parahibbingite (H3Fe2O3Cl), Cu_Fe (4-fold site), 1 in 8 / r2SCAN meta-GGA / lattice constant a 6.933 Å / lattice constant c 14.30 Å / mean distance from the doped site to its 4 nearest neighbours 2.075 Å / change in volume per atom -0.225 %